[DFT-LDA] Ba2 S1 Te1 (P4/mmm, #123) (remark: doubtful: it includes the strain energy of another functional's geometry): ΔH_mix relative to BaTe (Fm-3m) and BaS (Fm-3m) = 89.62 meV/atom